Crystal & Space group & Case & Functional & Remark & Harmonic wavenumber [cm-1] & Harmonic wavenumber (¹⁸O in place of ¹⁶O at the defect's O) [cm-1] \\
\hline
zinc-blende AlAs & F-43m & O on As's site, charge +1, C3v symmetry, local vibrational mode: the 4th highest of 5, in a phonon gap & DFT (r2SCAN) & its lab check passed, but had no case like this; the structure may be metastable in r2SCAN & 269 & 260 \\